Computed values

- La2MgAu3Al4 (P-4m2): r²SCAN volume per atom 21.3 Å³ per atom